- Zn2TeSe (R3m): r2SCAN and r2SCAN+rVV10 refractive indices for light polarised (across c) 2.686, refractive indices for light polarised (along c) 2.689
- sodalite-type Cd4Al6O12S: r²SCAN (remark: signs depend on the cell's orientation) second-harmonic coefficient (d14) -0.81 pm/V
- Al1 Cu1 Hf1 S4 (No. 74): r²SCAN rms displacement at 298 K (Cu, a) 0.105 Å, rms displacement at 298 K (Cu, b) 0.107 Å, rms displacement at 298 K (Cu, c) 0.109 Å, rms displacement at 298 K (Al, a) 0.085 Å, rms displacement at 298 K (Al, b) 0.092 Å, rms displacement at 298 K (Al, c) 0.104 Å
- Bi2 O1 Se2 (No. 129): r2SCAN with spin–orbit coupling (remark: The undoped crystal's own electrons and holes change the coefficient by 10 μV/K or more up to 10¹⁹ per cm³ at 600 K and up to 10²⁰ at 900 K, and the second set's often at heavier doping and lower temperature too. Those values, of which some even have their sign reversed, hang on the gap, and on giving electrons and holes the same relaxation time. r2SCAN usually makes a gap too narrow. HSE06 gives these bands a gap of 0.48 eV) undoped conductivity over relaxation time (a, 300 K) 0.0083 ×10¹⁸ per Ω m s, undoped conductivity over relaxation time (a, 600 K) 0.65 ×10¹⁸ per Ω m s, undoped conductivity over relaxation time (a, 900 K) 3.3 ×10¹⁸ per Ω m s, undoped conductivity over relaxation time (c, 300 K) 1.7e-05 ×10¹⁸ per Ω m s, undoped conductivity over relaxation time (c, 600 K) 0.0012 ×10¹⁸ per Ω m s, undoped conductivity over relaxation time (c, 900 K) 0.013 ×10¹⁸ per Ω m s
- orthorhombic Fe2Mo3O12: r2SCAN+U mean phonon frequency (Fe) 239 cm-1, mean phonon frequency (Mo) 304 cm-1, mean phonon frequency (O) 429 cm-1
- As1 P1 Si1 Zn1 (No. 24): r²SCAN volume 20 Å³/atom
- Ca6 Te5 (No. 12), at T = 300 K: r2SCAN+rVV10 cubic forces at classical thermal displacements percent of harmonic 21, four phonon percent of heat carrying phonons scattering 9
- Au2 Ba1 Se4 Si1 (No. 23), at T = 600 K: r2SCAN+rVV10 lattice thermal conductivity (a) 0.81 W/(m K), lattice thermal conductivity (b) 0.28 W/(m K), lattice thermal conductivity (c) 0.54 W/(m K)
- Cl2 Ge3 La3 (No. 12), n-type carriers: HSE06 with spin–orbit coupling Seebeck coefficient at 600 K (doping 1e+18 per cm³) -16 μV/K, Seebeck coefficient at 600 K (doping 1e+19 per cm³) -16 μV/K, Seebeck coefficient at 600 K (doping 1e+20 per cm³) -15 μV/K, Seebeck coefficient at 600 K (doping 1e+21 per cm³) -12 μV/K
- O6 Pd1 Sr3 Zn1 (No. 167): r²SCAN electronic permittivity 4.57, ionic permittivity 8.83, refractive index 2.14, birefringence 0.158, reflectance below the gap 0.132, electronic polarisability 19.2 Å³ per formula unit
- Ca4 Sr1 Te5 (No. 139): r2SCAN and r2SCAN+rVV10 electronic permittivity 5.81, ionic permittivity 5.50, refractive index 2.41, birefringence 0.000, reflectance below the gap 0.171, electronic polarisability 48.6 Å³ per formula unit
- O21 Si6 Sr7 Zr1 (No. 148): HSE electronic permittivity 2.79, refractive index 1.67, birefringence 0.003, reflectance below the gap 0.063, electronic polarisability 45.4 Å³ per formula unit